First-principles data

- LaHfN₂ (space group R-3m, #166): r²SCAN volume 14.3 Å^3/atom
- Ga7P4Sb3 (space group R3m): r²SCAN+SOC (remark: doubtful: it includes the strain energy of another functional's geometry) ΔHf -0.31 eV/atom
- Lu₂Ni₂Ga (space group Immm, #71): r²SCAN volume 17.2 Å^3/atom
- zirconium(IV) sulfide (ZrS₂) (space group R-3m, #166): r²SCAN+rVV10 volume 23.4 Å^3/atom
- YAuP₂ (space group I-4m2, #119): WC volume 19.7 Å^3/atom
- tungsten (W) (space group Pm-3n, #223), +1% uniaxial strain along [110]: optB88-vdW density of electronic states g(E) within roughly 0.2 eV on either side of the Fermi level 0.321 states/eV per atom
- Y₄As₃S (space group Cmmm, #65): r²SCAN density of electronic states g(E) within roughly 0.4 eV on either side of the Fermi level 0.214 states/eV per atom, highest zone-center phonon frequency of the computed cell 241.0 cm⁻¹
- Sc₃Co₂Zn (space group P4/mmm, #123): r²SCAN net spin moment 0.11 Bohr magnetons per atom
- In₂H₂I₃Br (space group Fmm2, #42): r²SCAN ΔHf -0.42 eV/atom
- PdAu3 (space group I4/mmm): OFR2 density of electronic states g(E) within roughly 0.2 eV on either side of the Fermi level 0.313 states/eV per atom, E − E(Pmm2) -36.11 meV/atom
- Ca₅OSe₄ (space group I-4m2, #119): LDA volume 28.2 Å^3/atom
- KHg₂InSe₄ (space group I222, #23): PET-MAD-S 1.6+D3(BJ) (machine-learned potential) lowest optical phonon frequency at Γ (imaginary shown as negative) 26.21 cm⁻¹
- RuGe (space group P6/mmm, #191), on the lattice of FeGe: PBEsol+DMFT maximum long-time d-shell magnetic moment in the paramagnetic phase 0.273 Bohr magnetons, max. instantaneous d moment 1.480 Bohr magnetons, quasiparticle mass enhancement 1.301
- FeBiTe (space group P2₁/c, #14): PET-OMat-S (machine-learned potential) volume 21.9 Å^3/atom
- Hg2SnSiAs4 (space group I-4), -1% biaxial strain in the (001) plane: Hartree-Fock+SOC E_strain 1.973 meV/atom, average in-plane stress (σxx + σyy)/2 (tensile > 0) -1.147 GPa
- LiBaN (space group P4₂/mmc, #131), on the lattice of LiSrN: GGA-PBEsol density of electronic states g(E) within roughly 0.2 eV on either side of the Fermi level 0.107 states/eV per atom